| formula | case | method | remark | result |
|---|---|---|---|---|
| reconstructed β-Si3N4(0001) without any termination | one impact of a neutral 25 eV O atom, impinging along the normal, 0.1 Å from the highest Si atom, its line 0.10 Å from an Si 0.6 Å down from the top and 1.66 Å from an N at the top, 0 K slab | RPBE on r2SCAN geometries | not checked against measurements; one trajectory, not a mean | E(relaxed slab) + E(departed species at rest) − E(initial slab) − E(free projectile) 3.25 eV |
| hydroxylated α-cristobalite SiO2(101) surface (4.9 ≡Si–OH per nm²) with HF added at 2.5 per nm² | one impact of a neutral 50 eV Ar atom, 0 K slab, normal-incidence trajectory whose line lies 1.30 Å from O 1.1 Å under the top and 0.26 Å from Si 2.1 Å under the top | PBEsol on r2SCAN geometries | not checked against measurements; a longer run might end differently; one trajectory, not a mean | E(relaxed slab) + E(departed species at rest) − E(initial slab) − E(free projectile) 4.31 eV |
| slab of Si0.5Ge0.5(100)-(2×1) with one H at each end of every surface dimer | one impact of a neutral 25 eV Ar atom, impinging normally, impact parameters 0.67 Å (H, 1.4 Å above the top) and 1.18 Å (Ge, at the top), slab 0 K | r2SCAN+rVV10 on r2SCAN geometries | not checked against measurements; a longer run might end differently; one trajectory, not a mean | long-term energy change, relaxed Ar-bearing slab and sputtered species at rest, relative to the intact slab plus the free Ar projectile 9.07 eV |
| Si(100)-(2×1), with one H on each dimer atom, after adding 5.1 HCl per nm² | one impact of a neutral 25 eV Ar atom, incidence normal to the surface, impact site 0.1 Å from the uppermost Si atom, passing 1.65 Å from Cl sitting 1.1 Å above the top and 0.10 Å from Si sitting at the top, target at 0 K | PBEsol on r2SCAN geometries | not checked against measurements; one trajectory, not a mean | E(relaxed slab) + E(departed species at rest) − E(initial slab) − E(free projectile) 4.97 eV |
| fluorinated monoclinic HfO2 (-111) with 18.3 fluorine atoms per square nanometre, after 4.6 replacements per square nanometre of an O atom by 2 fluorine atoms | one impact of a neutral 50 eV Ar atom, 0 K slab, normal-incidence trajectory whose line lies 0.85 Å from F 2.1 Å under the top and 1.61 Å from Hf 2.9 Å under the top | PBEsol on r2SCAN geometries | not checked against measurements; one trajectory, not a mean; too near zero to tell its sign | E(relaxed slab) + E(departed species at rest) − E(initial slab) − E(free projectile) 0.51 eV |
| free monolayer of h-BN | one impact of a neutral 50 eV Ar atom, incident at 30° from the normal, on a line that passes 1.01 Å from N at the top and 0.24 Å from B at the top, slab at 0 K | r2SCAN+rVV10 on r2SCAN geometries | not checked against measurements; one trajectory, not a mean | E(relaxed slab) + E(departed species at rest) − E(initial slab) − E(free projectile) 16.43 eV |
| clean Al(100) surface | one impact of a neutral 25 eV Ar atom, normal impact on a slab at 0 K, aimed 0.1 Å away from the topmost Al, with a top Al atom 0.10 Å off the incident axis and another Al, 2.1 Å deep, 1.90 Å off it | r2SCAN+rVV10 on r2SCAN geometries | not checked against measurements; one trajectory, not a mean | E(relaxed slab) + E(departed species at rest) − E(initial slab) − E(free projectile) 1.06 eV |
| initially bare TiN(100), after adding 8.4 O per nm² | one impact of a neutral 25 eV Ar atom, incident along the normal, aimed at a point 0.1 Å from the highest Ti atom, on a line that passes 0.10 Å from Ti at the top and 1.90 Å from O 0.2 Å above the top, slab at 0 K | PBEsol on r2SCAN geometries | not checked against measurements; one trajectory, not a mean | E(relaxed slab) + E(departed species at rest) − E(initial slab) − E(free projectile) 1.02 eV |
| Mo(110)-(2×1)-O, 0.5 ML O in threefold hollow sites | one impact of a neutral 35 eV Ar atom, 0° incidence, targeted 0.1 Å from the highest atom, which is O, passing 0.10 Å from O 1.1 Å over the top and 1.65 Å from Mo level with the top, 0 K slab | r2SCAN+rVV10 on r2SCAN geometries | not checked against measurements; one trajectory, not a mean | E(relaxed slab) + E(departed species at rest) − E(initial slab) − E(free projectile) 3.16 eV |
| a-Al2O3 with F (reconstructed) | one impact of a neutral 25 eV Ar atom, 0° incidence, targeted 0.1 Å from the highest atom, which is F, passing 0.07 Å from F 1.3 Å over the top and 0.98 Å from Al level with the top, 0 K slab | r2SCAN | not checked against measurements; one trajectory, not a mean; a learned potential made the glass | E(relaxed slab) + E(departed species at rest) − E(initial slab) − E(free projectile) 1.61 eV |